DFT results

According to HISS, an interstitial O2 molecule in amorphous InGaZnO4 of low density (5.53 g/cm³) (at a site beside a void where it rests at charge 0 as a triplet O2 molecule, with O bonded to no metal, and O bonded to no metal) (remark: a learned potential made the glass; not checked against measurements, and a related check on crystals missed; one site in one model; includes a lasting rearrangement of the glass) has a (0/-2) transition level below the conduction band of 0.37 eV, a (0/-1) acceptor level below the conduction band of 0.40 eV and a (-1/-2) double acceptor level below the conduction band of 0.35 eV.